Computed values

| Crystal | Space group | System | Method | Result |
|---|---|---|---|---|
| trigonal ordered Ga<sub>0.5</sub>Al<sub>0.5</sub>Sb | P3m1, #156 | start: HSE06 | G₀W₀@HSE06 | minimum direct energy gap E<sub>g</sub> from HSE06-based G₀W₀ 1.12 eV; E<sub>g</sub>^dir − E<sub>g</sub> (HSE06+G0W0) 0.00 eV |
| tetragonal lanthanum copper tantalum nitride (La<sub>2</sub>CuTaN<sub>4</sub>) | P4/mmm, #123 | - | HSE06 | calculated minimum direct energy gap 0.66 eV; calculated energy gap including spin-orbit interaction 0.56 eV |
| double perovskite barium indium tantalate | - | - | HSE06 | calculated VBM–CBM gap 5.91 eV |
| cubic Mo-Mn compound Mo<sub>7</sub>Mn | Im-3m, #229 | - | r2SCAN | total magnetic moment per atom 0.29 Bohr magnetons per atom |
| tetragonal scandium copper silicide (ScCu<sub>2</sub>Si<sub>2</sub>) | I4/mmm, #139 | - | r2SCAN, from the optical spectrum | intraband plasma energy ħω_p 4.53 eV |
| cubic cesium palladium hydride (CsPd<sub>2</sub>H) | Fd-3m, #227 | - | PBEsol | strongest IR peak position 1029 cm^-1; IR intensity of the strongest mode 794 km/mol per formula unit; volume-normalized sum of all IR mode intensities 11.80 km/mol per Å³; fraction of the total IR intensity in the strongest line 94 %; highest Γ-point phonon frequency without LO–TO splitting 1144 cm^-1 |
| rhombohedral potassium scandium telluride (KScTe<sub>2</sub>) | R-3m, #166 | - | HSE06 | calculated minimum direct energy gap 2.25 eV |
| monoclinic Sr<sub>2</sub>(C<sub>2</sub>HO<sub>4</sub>)<sub>2</sub>(C<sub>2</sub>O<sub>4</sub>)·2H<sub>2</sub>O | P2<sub>1</sub>/c, #14 | - | r2SCAN | formation energy -1.53 eV per atom |